DFT results

Ta3AlC2 (space group P63/mmc), dilute Co solute
functional: DFT-r2SCAN
remark: it replaces Al
enthalpy of solution at saturation: 1.84 eV
ΔV: -0.3 Å³ per solute atom
solute magnetic moment: 1.9 μ_B

sanbornite (barium disilicate), Ba vacancy diffusion, ion charge: 2, path: the easiest
functional: r2SCAN on a learned potential's paths
diffusion barrier: 1.61 eV

gadolinium nickelate (space group Pnma, orthorhombic)
functional: DFT-r2SCAN
formation energy per atom: -2.46 eV per atom

In$_2$BiAs (indium bismuth arsenide) (space group I-42d, tetragonal), (101) face, In termination above As
functional: r2SCAN+rVV10
E$_{vac}$ − E$_F$: 4.76 eV

monoclinic gallium oxide, $\mathrm{Li_{Ga}}$-$\mathrm{Zr_{Ga}}$ associate
functional: DFT-HSE06
(2+/+) charge transition level above the VBM: 0.67 eV
(2+/+) charge transition level below the CBM: 3.52 eV
(+/0) charge transition level above the VBM: 0.79 eV
(+/0) charge transition level below the CBM: 3.40 eV
(0/-) charge transition level above the VBM: 1.19 eV
(0/-) charge transition level below the CBM: 2.99 eV

Ca4LaO(BO3)3 (space group Cm), Mg on La's site
functional: r2SCAN with HSE06 band edges
full width at half maximum of the emission band at room temperature for electron capture at charge 0: 0.83 eV

full-Heusler Fe2NbAl (space group Fm-3m), (110) surface, ending in Fe2NbAl over Fe2NbAl, from the bulk band edges
functional: DFT-r2SCAN
ionisation energy: 4.62 eV

L21 TiFe$_2$Si, (111) face, Fe termination above Si, from the bulk band edges
functional: DFT-HSE06
ionisation energy: 4.13 eV